Computed values

Ge5Si (P3m1), at 0.5 GPa | DFT (PBE) (remark: without LO-TO splitting) | highest zone-center phonon frequency 381 cm-1
Cu (Fm-3m) | DFT (PBE) | density 8.874 g/cm³ | mean distance to the nearest neighbour 2.562 Å | lattice constant a 3.623 Å | mean distance from the Cu site to its 12 nearest neighbours 2.562 Å; vs experimental value: density 8.93 g/cm³ (fcc), a = 3.615 Å (fcc)
Ga3NPAs (Cm, No. 8), +1% biaxial strain in the (001) plane | PET-MAD-S 1.6 (machine-learned potential) | volume 17.8 Å³/atom
Ru3Ir (Pmm2, No. 25) | DFT (PBEsol) | formation energy -0.04 eV/atom
Ir3NiGeSi3 (Pm, No. 6) | DFT (r2SCAN) | density 11.63 g/cm³ | mean distance to the nearest neighbour 2.402 Å | lattice constant a 5.422 Å | lattice constant b 3.398 Å | lattice constant c 6.141 Å | β of the conventional cell 90.22 °
Pd2AuNiGe2 (P-6m2, No. 187) | optB86b-vdW | calculated band gap 0.00 eV
white tin (Sn), +2% biaxial strain in the (001) plane, other dimensions held | PW91 (remark: without LO-TO splitting) | highest zone-center phonon frequency 104 cm-1; vs experimental value: unstrained Sn (β-Sn, I41/amd): highest zone-centre phonon 132.5 cm⁻¹ (Γ5 mode, neutron scattering)
Nb2CS MAX phase (P63/mmc, No. 194) | optB86b-vdW | calculated band gap 0.00 eV; vs experimental value: band gap 0 eV (a metal, no gap)